First-principles data

PET-MAD-S 1.6 (machine-learned potential) predicts that AlAuTe2 (space group R-3m) has a softest optical mode frequency at q = 0 (negative if unstable) of 35.12 cm⁻¹.

DFT (PBE) predicts that AlB2-type hafnium diboride has a softest optical mode frequency at q = 0 (negative if unstable) of 437.9 cm⁻¹.

SevenNet-0 (machine-learned potential) predicts that lithium arsenate (space group I4/mmm) has a softest optical mode frequency at q = 0 (negative if unstable) of -276.4 cm⁻¹.

r2SCAN meta-GGA gives FeLiP (space group P4/nmm) (-3% strain applied along the [001] axis) a softest optical mode frequency at q = 0 (negative if unstable) of 251.1 cm⁻¹.

MACE-MPA-0 (machine-learned potential) gives HfTa2NbC4 (space group R3m) a softest optical mode frequency at q = 0 (negative if unstable) of 87.81 cm⁻¹.

PET-OMAD-S (machine-learned potential) gives B5AsSb4 (space group R3m) a softest optical mode frequency at q = 0 (negative if unstable) of 59.51 cm⁻¹.

EAM (force field) gives Pd3Co3Fe2 (space group P-4m2) a softest optical mode frequency at q = 0 (negative if unstable) of 109.8 cm⁻¹.

SevenNet-l3i5 (machine-learned potential) predicts that Al3InO6 (space group Cm) has a softest optical mode frequency at q = 0 (negative if unstable) of 80.71 cm⁻¹.

DFT (PBEsol) predicts that MgHgZn2 (space group Fm-3m) has a softest optical mode frequency at q = 0 (negative if unstable) of 95.25 cm⁻¹.

PET-OMat-S (machine-learned potential) gives Ni2NbZr (space group Pm) a softest optical mode frequency at q = 0 (negative if unstable) of 135.0 cm⁻¹.

PBE+D3(BJ) gives MoWSe4 (space group P-6m2) ((0001)-plane biaxial strain: +3%) a softest optical mode frequency at q = 0 (negative if unstable) of 26.61 cm⁻¹.

MACE-MPA-0 (machine-learned potential) predicts that MoTa2Si6 (space group I4/mmm) has a softest optical mode frequency at q = 0 (negative if unstable) of 92.91 cm⁻¹.